Simulation summary

BaMg2O3 in Immm
functional: r2SCAN+rVV10
total magnetic moment per atom: 0.00 μ_B/atom

Sr23Hf4RuO32 in Cmmm, orthorhombic
functional: r2SCAN meta-GGA
calculated Eg: 1.81 eV

Cd5Sn in P-6m2, hexagonal
functional: r2SCAN+rVV10
remark: with most of the surface rearranged
equilibrium crystal shape (ECS) elongation: 1
equilibrium crystal shape (ECS) flatness: 1.19
equilibrium morphology sphericity: 0.95

stannite-type CuZn2GaSe4
functional: HSE06 hybrid DFT
calculated smallest valence-to-conduction band separation at the same k-point: 1.80 eV
calculated SOC-corrected band gap: 1.72 eV

Ca8CoMn8Si7O32 in Cm, monoclinic
functional: r2SCAN+U
remark: the magnetic order is undecided
total magnetic moment per atom: 0.27 μ_B/atom

Ba16Zr3Ti12MoO48 in Cm
functional: r2SCAN meta-GGA
highest magnetic moment on any atom: 0.92 μB
net magnetization: 0.00 T
ferromagnetic stabilization energy relative to the lowest competing magnetic order: -3 meV per magnetic atom

Ga2S5 in C2/m, monoclinic
functional: r2SCAN+rVV10
D_calc: 3.34 g/cm3
energy above the convex hull of competing phases: 150 meV/atom
cohesion energy: 3.50 eV atom⁻¹

D023 hafnium trialuminide
functional: r2SCAN meta-GGA
shear modulus: 91 GPa
Young's modulus: 216 GPa